Computed values

Calculations on Cd1 F35 K17 Mg9 O1 in No. 107 with HSE06 yield a calculated energy gap including spin-orbit interaction of 4.43 eV.
Calculations on Na6Mg2Al2HfSnO12 in C2 with r²SCAN yield a modulus of elasticity in shear of 83 GPa and a modulus of elasticity of 203 GPa.
Calculations on Be2 S24 Zn23 in No. 1 with r²SCAN yield a modulus of elasticity in shear of 34 GPa and a modulus of elasticity of 89 GPa.
Calculations on As2 Mg4 Te1 in No. 194 with HSE06+D3 yield a calculated direct band gap of 2.24 eV, a calculated energy gap including spin-orbit interaction of 1.34 eV, a D$_{calc}$ of 4.17 g/cc and a formation energy ΔE$_{cp}$ relative to the most competing phases of 1 meV atom⁻¹.
Calculations on Eu3 Sb4 Zn2 in No. 12 with r2SCAN+rVV10 yield a calculated band gap E$_g$ of 0.0 eV.
Calculations on CsNb16V9Cr12Si6Sb2 in P-6m2 with r²SCAN yield a D$_{calc}$ of 6.97 g/cc, a formation energy ΔE$_{cp}$ relative to the most competing phases of 112 meV atom⁻¹, a cohesive energy of 5.04 eV per atom and a DOS(E$_F$) of 0.52 per eV per atom.
Calculations on As4 Be1 Ga2 Sn1 in No. 31 with r²SCAN yield a K$_0$ of 70 GPa.
With r²SCAN, we obtain for the (100) surface of C1 O1 Sc2 in No. 141 (remark: on (100), N next to Sc, H to C) a dissociative chemisorption energy of NH$_3$ with fragments on neighbouring sites at the r²SCAN level of -1.17 eV.
Calculations on Bi3 Br7 Se1 in No. 156 with HSE06 yield a calculated direct band gap of 3.15 eV.
Calculations on Mo3 N4 W1 in No. 36 with r²SCAN yield a K$_0$ of 351 GPa.
With r²SCAN, we obtain for Al3 Co4 Lu1 Y4 in No. 6 a maximum local moment m$_{max}$ of 1.38 μ_B, a magnetic polarization J of 0.01 T and a spin polarization ratio at the Fermi energy (absolute value) of 5 %.
Calculations on Ni2 O7 Y2 in No. 2 with HSE06 yield a calculated direct band gap of 0.88 eV.
Calculations on the (120) surface of As4 Ga5 Sb1 in No. 82 with r2SCAN+rVV10 yield a VBM depth below vacuum of 5.0 eV.
Calculations on MgCu4P2 in R-3m with r²SCAN yield a modulus of elasticity in shear of 18 GPa and a modulus of elasticity of 51 GPa.
Calculations on Pa1 S2 in No. 164 with r2SCAN+rVV10 yield a volume per atom of 28 Å³ per atom.
With r²SCAN, we obtain for Ba1 Ca2 Mg6 N6 in No. 162 a D$_{calc}$ of 3.51 g/cc and a cohesive energy of 3.87 eV per atom.
Calculations on F5 Ga1 Na2 in No. 63 with DD-r2SCANH with spin-orbit coupling yield an energy by which the lowest direct gap exceeds the band gap with the DD-r2SCANH functional of 0.01 eV.
With an optimally tuned hybrid with spin-orbit coupling, we obtain for anti-Ruddlesden-Popper Ba$_4$Sb$_2$O a calculated band gap E$_g$ of 1.2 eV.
With r2SCAN+rVV10, we obtain for Cu17 Na2 in No. 129 a ⟨γ⟩_Wulff of 0.63 J/m2, a proportion of the equilibrium particle surface occupied by the dominant facet type of 72 %, a flatness of the Wulff polyhedron of 4.8, an elongation of the equilibrium crystal shape of 1, a sphericity of the equilibrium crystal shape of 0.62 and a formation energy ΔE$_f$ for a 5 nm crystallite of 0.146 eV per atom.
Calculations on the (111) surface of Re1 Si4 Ti1 in No. 123 with r²SCAN yield a work function Φ of 3.9 eV.
Calculations on F7 Ga1 Mg2 in No. 136 with r²SCAN yield a formation energy from the elements of -3.4 eV per atom.
With r2SCAN+rVV10, we obtain for Ga2SbP in I-42d a volume per atom of 24 Å³ per atom.
Calculations on Lu15 O48 Pb1 Tc1 W7 in No. 1 with the Bethe-Salpeter equation (on r2SCAN's bands) yield a S$_1$ exciton binding energy (BSE) of 0.836 eV and an E(S$_1$) − E(T$_1$) of 254.4 meV.
With r²SCAN, we obtain for S25 Ti23 in No. 6 a volume per atom of 15 Å³ per atom.